| compound | functional | remark | reaction energy relative to isolated adsorbed species, without coadsorbate interactions [eV] |
|---|---|---|---|
| dissociation of adsorbed CH4 into adsorbed CH3 and H on Cu(111) | optB88-vdW//rev-vdW-DF2 | not checked against measurements | 0.86 |